According to r2SCAN, the (110) Ni₃Zn₂Ga surface (P4/mmm) (7.9 Å film) (remark: doubtful) has an average DOS within approximately ±0.2 eV of the Fermi level of 0.599 states/eV per atom.
At the PBE+D3(BJ) level, an ultrathin sheet of Fe₂SSe (P4mm) (5 layers) (remark: doubtful) shows an average DOS within approximately ±0.2 eV of the Fermi level of 0.620 states/eV per atom.
According to PBEsol, the (112̄0) NiCdZnSn surface (P3m1) (4.2 Å film) (remark: doubtful) has an average DOS within approximately ±0.2 eV of the Fermi level of 0.437 states/eV per atom.
At the PBE level, the (110) surface of WMoN (I41md) (6.0 Å film) shows an average DOS within approximately ±0.2 eV of the Fermi level of 0.807 states/eV per atom.
At the LDA level, CuSnO₂ (P4mm) shows an average DOS within approximately ±0.2 eV of the Fermi level of 0.468 states/eV per atom and an average Fermi velocity of 3.310 10⁵ m/s.
At the LDA level, cubic TiH₂ shows an average DOS within approximately ±0.2 eV of the Fermi level of 0.590 states/eV per atom and an average Fermi velocity of 1.894 10⁵ m/s.
According to LDA, an ultrathin sheet of 3R-TaS₂ (1 layer) has an average DOS within approximately ±0.2 eV of the Fermi level of 0.760 states/eV per atom.
According to PBE+D3(BJ), ZrSnSe4 (P2/m) has an average DOS within approximately ±0.2 eV of the Fermi level of 0.236 states/eV per atom.
According to optB88-vdW, the (112̄0) L11 NiCu surface (4.9 Å film) (remark: doubtful) has an average DOS within approximately ±0.2 eV of the Fermi level of 1.421 states/eV per atom.
According to r2SCAN, an ultrathin sheet of CdI2-type TiTe₂ (3 layers) has an average DOS within approximately ±0.2 eV of the Fermi level of 0.396 states/eV per atom.
According to PBEsol, RuCuAl4 (I422) has an average DOS within approximately ±0.2 eV of the Fermi level of 0.499 states/eV per atom.
At the LDA level, an ultrathin sheet of Sn₂TeS₂Se (Cm) (2 layers) shows an average DOS within approximately ±0.2 eV of the Fermi level of 0.155 states/eV per atom.